Formula	Case	Method	Remark	Initial-state O 1s binding energy relative to the average for oxygen in the defect-free film [eV]	Defect-induced initial-state shift in the O 1s binding energy of the same atom [eV]
amorphous indium gallium oxide with an atomic In:Ga ratio of 2:1	O atom (bonded to 2 In and 1 Ga; 2.98 Å from the defect) at interstitial H (charge -1; as H on metal; nearest metals In at 1.9 Å, In at 1.9 Å, Ga at 2.3 Å, In at 3.2 Å and Ga at 3.3 Å)	r²SCAN	not checked against measurements; a learned potential made the glass; usually not the lowest form at this charge; without the cell's charged background, about 0.2 eV higher per unit of positive charge; with the core hole its sign may differ	0.18	0.12
amorphous indium zinc oxide with an atomic In:Zn ratio of 1:2	O atom (bonded to 1 In and 3 Zn; 3.93 Å from the defect) at interstitial H (charge -1; as a hydroxyl; nearest metals Zn at 2.3 Å, In at 2.4 Å, Zn at 2.5 Å, Zn at 2.6 Å and In at 3.1 Å)	r²SCAN	not checked against measurements; a learned potential made the glass; it may ionize in a larger cell; metals trap two of the electrons, and in HSE06 such forms are almost never as stable as charge +1; includes a lasting rearrangement of the glass; without the cell's charged background, about 0.2 eV higher per unit of positive charge; with the core hole its sign may differ	0.16	0.21